Computed values

CeLaN2 (#166) | r2SCAN | bulk modulus: 120 GPa
CuPt-ordered GaAs0.5P0.5, (11-20) surface | r²SCAN+rVV10 | ionization energy: 5.32 eV
Sc3Ba4O10 (#139) | Meep, on r²SCAN | wire-grid extinction ratio at 248 nm: 0.8 dB | wire-grid transmittance at 248 nm: 97 %
S2N2 (P21/c), (001) surface | r²SCAN+rVV10 | surface energy: 0.19 J/m²
LiNiBe4 (F-43m) | PBEsol | logarithmic mean energy of the phonons that couple: 41.0 meV | London penetration depth without defects: 44 nm | coherence length without defects: 170 nm | spread of the superconducting gap over the Fermi surface: 24 % | product of λ and the phonons' mean square energy: 1307 meV²
Pd7Np (#225) | PBEsol | shear modulus: 59 GPa | Young's modulus: 161 GPa
Zn2Si2AsP3 (#5) | r²SCAN+rVV10 | formation energy: -0.36 eV per atom
NbHfNa3Si3O12 (#9) | HSE06 | electronic permittivity: 2.92 | lowest optical vibration at Γ: 37 cm⁻¹ | highest vibration at Γ, with the longitudinal shift: 1149 cm⁻¹
NiAs-type MnSb | r2SCAN | largest atomic moment: 3.88 μB | magnetisation: 1.00 T | size of the spin polarisation at Fermi level: 4 % | lead of parallel spins over the best other order: 80 meV per magnetic atom; vs measured: ordered moment 3.3 μB (NiAs type, powder, for Mn, 293 K, magnetic form factor extrapolated to zero scattering vector, neutron diffraction), saturation magnetisation 0.892 T (hexagonal)
Sc2SiS (#166), temperature: 300 | HSE06 | share of the heat-carrying phonons' scattering that is by four-phonon collisions at 300 K by the Boltzmann equation in HSE06: 9.0 % | free path beyond which half of the heat is carried at 300 K by the Boltzmann equation in HSE06: 22.8 nm
SnTe2 (#164) | Boltzmann equation in r²SCAN+rVV10 (remark: relaxed again to a c axis 13% longer than its try's) | share of the lattice thermal conductivity that is tunnelling between modes at 300 K by the Boltzmann equation in r2SCAN: 2.82 % | mean width of the phonons, as a share of their frequency, at 300 K by the Boltzmann equation in r2SCAN: 3.14 %
Sn2Ba3O7 (#139), gap: own, wavelength: 589, thickness: 500 | r²SCAN with independent particles and r²SCANh's gap, at 589 nm | refractive index at 589 nm, if that lies below the direct gap: 2.011 | birefringence at 589 nm, if that lies below the direct gap: 0.025
silver subfluoride (Ag2F) | r2SCAN | product of λ and the phonons' mean square energy: 93.5 meV² | logarithmic mean energy of the phonons that couple in r2SCAN, with any correction for spin-orbit coupling: 12.9 meV
Ga7Li2 (#160), temperature: 300 | r2SCAN | lattice thermal conductivity along c at 300 K by the Boltzmann equation in r2SCAN: 1.29 W/(m K)
Zn2BaO3 (#71) | PBEsol, with HSE06's band energies | acoustic phonons' share of the electrons' resistance, to the nearest 5%: 0.00 % | momentum relaxation time of electrons: 22 fs | electron mobility from full matrix elements, along the best axis: 120 cm²/(V s) | size of the Seebeck coefficient with 10¹⁸ electrons per cm³, by that model: 300 μV/K | electrons' density-of-states mass on HSE06's bands: 0.32 mₑ | weighted electron mobility, the mobility times the density-of-states mass to the power 3/2: 22 cm²/(V s)
In5CuSe8 (#111) | r2SCAN | lattice thermal conductivity in its best direction at 300 K by the Boltzmann equation in r2SCAN: 3.72 W/(m K)